Simulation summary

Co (P63/mmc, No. 194), step along the [-12-10] direction, of the type produced by an offcut toward (0001), on the (10-11)-oriented surface, (20-23) vicinal slab, no reconstruction, step height 1 layer, terrace width 10.0 Å, short first interlayer spacing on the terrace, lowest-energy step-edge termination (PBEsol), minimum coordination number 7 at Co / RPBE on rescaled PBEsol geometries (remark: the same calculation in r2SCAN+rVV10 missed its lab check; depends on the convention for the terraces' area, here their perpendicular projection) / step formation energy E_step per unit cell along the step 195 meV / ledge energy per unit length 77.7 meV/Å
chlorinated alpha-Al2O3(0001), terminal Cl at 5.1 per nm² and bridging OH at 5.1 per nm², reaction O-H* + WF6 → O-WF5* + HF (first ligand exchange), periodic cell with a 1.37 nm² cross section / r2SCAN+rVV10 (remark: not checked against measurements) / energy of reaction ΔE_r at the most favourable site studied (reactants and products both separated) 1.32 eV
Al2SiO5 in the amorphous state, reaction Si-O + H2 → Si-H + H-O of one molecule with one Si-O bond, at one 1.57 Å bond between the attacked Si (bonded to 4 O) and the leaving O (bonded to 1 Si and 1 Al, bond angle 147°), selected for its low transition state / r2SCAN+rVV10 (remark: a learned potential made the glass) / ΔZPE of the pre-reaction complex (vs. free molecule + bare glass) 0.13 eV
gaseous WO(CH3)3F / ωB97X-D3(BJ) / electric dipole moment 0.26 D
single-layer HfS2 stacked on polar single-layer CuGaP2Se6, commensurate √3×√3/1×1 stack, 30° relative rotation, matching strain applied to the polar layer, its dipole moment directed away from HfS2, which faces its copper-free side / optB86b-vdW (remark: not checked against measurements; rough, as the gap is nearly or fully closed; the polarity is only the starting one, as the polar layer doesn't keep both) / absolute VBM position (referenced to the vacuum above) -5.382 eV / conduction band minimum relative to the top vacuum level -5.317 eV
amorphous InGaZnO4, O vacancy holding one H (charge 0; as H on metal; the missing O was bonded to 1 Ga and 2 Zn; nearest metals Ga at 1.9 Å, Zn at 1.9 Å, Zn at 2.2 Å, Zn at 3.4 Å and Ga at 3.8 Å) / HSE06 (remark: not checked against measurements; a learned potential made the glass; it may ionize in a larger cell) / energy relative to the average of the two neighboring charge states (positive if this form is never stable) 1.03 eV
beta-Ga2O3 (C2/m, No. 12), Mn-on-Ga substitution, Ga octahedral site, q=+1, 3 unpaired spins, no phonon scattering by free carriers, 1E20 cm-3, average over directions / HSE06 (partly with r2SCAN force constants) + T-matrix and Boltzmann transport (remark: the same calculation in r2SCAN missed its lab check on dopants that give free carriers; the defect's scattering is probably a little low; leaves out scattering by the defect's spin or reorientation) / lattice thermal conductivity at 300 K with a boundary scattering length of 20 nm 5.38 W/m·K / lattice thermal conductivity at 300 K with a boundary scattering length of 100 nm 8.58 W/m·K / lattice thermal conductivity at 300 K with a boundary scattering length of 1000 nm 12.9 W/m·K
reaction Ni(Me-amd)2(g) + 3 chd(g) → Ni(s) + 3 C6H6(g) + 2 C2H4(g) + 4 HCN(g) + 6 H2(g), Me-amd: N,N'-dimethylacetamidinate, chd: 1,3-cyclohexadiene / r2SCAN+rVV10//rev-vdW-DF2 (remark: this method missed its lab check, putting depositions too far uphill) / electronic energy of reaction 7.49 eV / reaction free energy at 200 °C with each gas at 1 bar -1.29 eV / reaction free energy at 300 °C with each gas at 1 bar -2.77 eV / reaction free energy at 400 °C with each gas at 1 bar -4.26 eV
surface formed by adsorbing HBr on bare GaN(10-10) at an areal density of 2.0 nm⁻², reaction HBr(g) → HBr(surface, split or whole), lateral cell area of 0.99 nm² / HSE06//r2SCAN+rVV10 (remark: not checked against measurements) / cumulative average reaction energy up to this coverage, starting from zero -3.24 eV / incremental reaction energy, averaged from 1.0 per nm² up to this coverage -3.41 eV
N vacancy plus H close to the interface between Al2O3 and the (0001) face of GaN, distance from interface 2 6.2 Å, within GaN, (000-1) N-face in contact with Al2O3 / r2SCAN (remark: one site in one model; the passivant doesn't stay bonded at the defect; the same calculation in HSE06 missed its lab check) / (+2/0) charge transition level above the VBM of GaN 1.59 eV
H-terminated Si(110) except at the reaction site, reaction F* + H* → HF(g) (recombinative desorption) at two top atoms that face each other across a trough (Si-F and Ge-H), 1.25 nm² slab cell / transition-state theory on HSE06-D3(BJ)//r2SCAN+rVV10 with a ωB97M-V cluster correction (remark: r2SCAN+rVV10 missed its lab check on barriers; the products lie above the transition state; the saddle may be that of another motion) / log₁₀ of the first-order rate constant for barrier crossing at 400 °C, in s⁻¹ -8.1 / log₁₀ of the first-order rate constant for barrier crossing at 600 °C, in s⁻¹ -3.1 / log₁₀ of the first-order rate constant for barrier crossing at 800 °C, in s⁻¹ 0.1 / log₁₀ of the first-order rate constant for barrier crossing at 1000 °C, in s⁻¹ 2.2
I loss from adsorbed SiH2I2 to give SiH2I* and I* on the Ni/Si termination of NiSi(111) after preadsorption of 2.6 PF3/nm², simulation cell of 1.16 nm² in the surface plane / harmonic transition-state theory on rev-vdW-DF2 (remark: this method missed its lab check on clean surfaces' barriers; the layer rearranges into a higher form than its reference, and a lower one may exist) / common logarithm of the rate constant of the back reaction in s⁻¹ per site, at 300 °C and unit coverages -4.5
quartz (SiO2) (P3221, No. 154), complex of a Ge-on-Si substitution and H at an interstitial site, overall spin moment 0 μB when the defect charge is +1, 1 μB when it is 0 / DD-r2SCAN (remark: it has rearranged away from the named sites; one charge is never the lowest (negative U)) / generalized coordinate change ΔQ, charge states +1/0 9.07 amu^½ Å / maximum atomic displacement between charge states +1 and 0 0.93 Å
Zr-substituted wurtzite Al0.75Sc0.25N (cation-site fraction 6.25%) with compensating cation vacancies (cation-site fraction 2.08%), (0001) film, +1% biaxial strain, Al32Sc12Zr3N48 SQS cell, homogeneous polarization switching via the h-BN-like structure / r2SCAN+rVV10 / volume per cation at the transition state 21.12 Å³ / lattice parameter ratio c/a of the transition-state structure 1.347 / computed energy gap (at the transition state) 1.92 eV
AlN(10-10) surface with each top-layer Al capped by one NH2 and each top-layer N by one H, band of the wag of CH2 bonded to C and N (2 modes per cell) at the reacting site after the step N-H* + Hf(NEtMe)4 → N-Hf(NEtMe)3* + HNEtMe, lateral cell size 0.9 nm² / r2SCAN+rVV10 (remark: not checked against measurements; noisy force constants; the product may have lower forms) / out-of-plane IR intensity per cell 0.3 km/mol
amorphous mixed oxide of indium, gallium and zinc in the atomic proportions 5:1:3, O atom (bonded to 2 In and 2 Zn; 2.71 Å from the defect) at an O vacancy holding two H (charge +2; as one H on metal and a hydroxyl; the missing O was bonded to 2 In, 1 Ga and 1 Zn; nearest metals In at 2.2 Å, Zn at 2.2 Å, In at 2.3 Å, Ga at 2.3 Å and In at 3.4 Å) / r2SCAN (remark: not checked against measurements; a learned potential made the glass; without the cell's charged background, about 0.2 eV higher per unit of positive charge; with the core hole its sign may differ) / initial-state O 1s core-level binding energy shift relative to the O average in the defect-free film 0.07 eV / O 1s binding energy shift in the initial-state approximation, relative to the same atom without the defect 0.50 eV
amorphous Ga-Zn oxide (Ga:Zn = 2:1), O atom (neighbours Ga at 1.94 Å (which has 4 O), Ga at 1.96 Å (4 O), Ga at 1.99 Å (4 O)), defect-free, quenched sample 3, 1 eV broadening, energy scale calibrated to ZnO's measured peak / LAK with a full core hole on r2SCAN geometries (remark: such values missed their lab check; a learned potential made the glass) / O K-edge XANES onset energy at σ = 0.25 Mb 532.97 eV / center of gravity of the O K-edge absorption from 528 to 548 eV 538.29 eV / X-ray absorption peak energy E_p (O K edge, 1st of 2 peaks) 534.5 eV / O K-edge photoabsorption peak location (no. 2 of 2) 538.2 eV
Cu (Fm-3m, No. 225), ordered alloy with Ti substituting for 1 of 16 Cu atoms, charge-neutral Cu15Ti supercell (Im-3m) / r2SCAN (remark: good to about 1 Å³) / volume change per Ti atom relative to the pure host 5.3 Å³
diamond(100)-(2×1), with one H on each dimer atom, after replacing 7.9 H per nm² by F, reaction H(surface) + 1/2 F2(g) → F(surface) + 1/2 H2(g), lateral cell area of 1.01 nm² / r2SCAN+rVV10 (remark: this method missed its lab check on metals) / cumulative average reaction energy up to this coverage, starting from zero -2.09 eV
clean NiAl(110) surface, ordered monolayer of the phosphonic acid C12H27O3P (R-PO(OH)2 → RPO3* + H2, R = dodecyl) / r2SCAN+rVV10 on rev-vdW-DF2 geometries (remark: this kind of calculation missed its lab check; at one density or more, the molecules pull a cation off the surface, and may etch it) / packing density with the lower energy per molecule (3.46 vs. 4.33) 3.46 molecules/nm²
p(2×2)-O/Pt(111) (0.25 ML, fcc hollow), surface Pt atom (bonded to O and 9 Pt, and to Ru of the adsorbate; 1.1 Å below the adsorbate-free surface's top heavy atom) beside the adsorbed product of the step Ru(dmbd)(CO)3 → C9H9O3Ru* + H* (Ru(dmbd)(CO)3 dissociates at a C-H bond of one of the diene's methyls; dmbd = 2,3-dimethylbutadiene), adsorption density 0.94 nm⁻² / RPBE ΔSCF on r2SCAN+rVV10 geometries (remark: its lab check passed, but had no case like this; the program warned about the relaxation's electronic state; the product may have lower forms) / Pt 4f7/2 binding energy (referenced to the Fermi level, calibrated to one measured line) 71.39 eV / Pt 4f7/2 relative binding energy (substrate line set to zero) 0.33 eV
Ti3SiC2 (P63/mmc, No. 194), Sn diffusion by exchange with a vacancy, on the Si sublattice, in a pair with one Si vacancy / PBEsol on r2SCAN geometries (remark: not checked against measurements) / solute–vacancy binding energy (positive = attractive) 0.02 eV
amorphous mixed oxide of indium, gallium and zinc in the atomic proportions 2:1:2, O atom (of a hydroxyl; neighbours Zn at 1.96 Å (which has 4 O), Zn at 1.96 Å (4 O), Zn at 2.19 Å (5 O); H at 0.978 Å; 0.98 Å from the defect) at interstitial H (charge +1; as a hydroxyl; nearest metals Zn at 2.4 Å, Zn at 2.5 Å, Zn at 2.5 Å, In at 2.6 Å and In at 3.0 Å) / LAK on r2SCAN geometries (remark: such values missed their lab check; a learned potential made the glass; includes a lasting rearrangement of the glass) / oxygen-17 quadrupolar coupling C_Q -6.21 MHz / electric-field-gradient (EFG) asymmetry η 0.45
monoclinic HfO2, complex of a Mg-on-Hf substitution and a Ti-on-Hf substitution, charge -2, atom: O with 1 Ti at 1.80 Å, 1 Mg at 2.09 Å and 1 Hf at 2.14 Å, 1.8 Å from the defect / r2SCAN ΔSCF (remark: such values missed their lab check) / oxygen 1s core-electron binding energy minus its value at the same site in the defect-free lattice -0.51 eV / O 1s XPS chemical shift vs. the mean of all oxygen sites in the defect-free crystal -0.75 eV / initial-state term of ΔE_B(O 1s) (defective minus perfect crystal, same site) -0.19 eV / final-state relaxation contribution to the O 1s BE shift from the perfect-lattice value at the same site -0.32 eV
InAl3P4 (P-43m), Re on Al's site, an ordered alloy, with the pure elements as reservoirs / HSE06 (remark: a hybrid suits this metal reservoir poorly; not checked against measurements) / formation energy with the Fermi level at midgap 3.40 eV / favoured charge state with the Fermi energy at the middle of the band gap 0.00 e / ΔE_f(q = +2) with the Fermi energy at the VBM 2.20 eV / ΔE_f(q = +1) with the Fermi energy at the VBM 2.48 eV / ΔE_f(q = 0) with the Fermi energy at the VBM 3.40 eV / ΔE_f(q = -1) with the Fermi energy at the VBM 5.46 eV
4H-SiC (P63mc), S on C's site next to a vacancy of C, in its lowest form at each charge / r2SCAN (remark: not checked against measurements) / lowest principal value of the elastic dipole tensor for q = +1, E_F = E_VBM (positive = expansive) -5.5 eV / intermediate principal value of the elastic dipole tensor (positive = expansive) for charge state +1, Fermi level at the VBM 15.5 eV / largest principal value of the elastic dipole tensor in charge state +1 with the Fermi level at the VBM (positive for lattice expansion) 22.9 eV
substitutional Ti on the Zr site in amorphous Ru50Zr50, averaged over sites / PBEsol on r2SCAN geometries (remark: not checked against measurements; a learned potential made the glass; only 1 site gave a value; sites were chosen for an easy hop of the host's atom) / E_b(solute–V_Zr), neighbouring pair, positive for attraction -0.16 eV / energy barrier for hopping into an adjacent Zr vacancy 0.34 eV
dissociative electron attachment to gas-phase VF5 yielding VF4⁻ + F / CCSD(T)//ωB97X-D3(BJ) (remark: not checked against measurements; a large triples correction) / thermochemical threshold at 0 K -0.44 eV
cubic TaN(100), bare before modification, with each of 1.3 N per nm² replaced by 2 O, lateral cell area of 0.77 nm² / r2SCAN+rVV10 (remark: a rebuilt layer, which a real surface needn't reach; r2SCAN+rVV10's magnetism here may be an artefact; the starting surface has a lower form) / work function 3.89 eV / Δφ vs. the unmodified surface 0.77 eV
hydroxylated anatase TiO2(001) surface (4.7 terminal OH/nm²), O atom (bonded to H and O; donating an H bond to O) of intact adsorbed H2O2, adsorption density 0.78 nm⁻² / r2SCAN ΔSCF on r2SCAN+rVV10 geometries (remark: the real surface's full reconstruction is left out) / initial-state part of BE(O 1s) − BE(substrate O 1s) 1.79 eV
amorphous mixed oxide of indium, gallium and zinc in the atomic proportions 2:1:1, In atom (bonded to 6 O; 3.60 Å from the defect) at an O vacancy (charge 0; the missing O was bonded to 1 In and 2 Ga; nearest metals Ga at 1.1 Å, Ga at 1.7 Å, In at 2.6 Å, In at 3.0 Å and Zn at 3.3 Å) / r2SCAN (remark: not checked against measurements; a learned potential made the glass; with the core hole its sign may differ) / initial-state In 1s core-level binding energy shift relative to the In average in the defect-free film -0.15 eV / In 1s binding energy shift in the initial-state approximation, relative to the same atom without the defect -0.16 eV
non-crystalline In-Zn oxide of metal composition In:Zn = 1:2, Zn atom (bonded to 4 O at 1.95 to 2.03 Å) (the lower in coupling of 2 such), quenched sample no. 3, free of defects / r2SCAN with semicore states (remark: such values missed their lab check; a learned potential made the glass) / ⁶⁷Zn quadrupolar coupling constant C_Q 15.1 MHz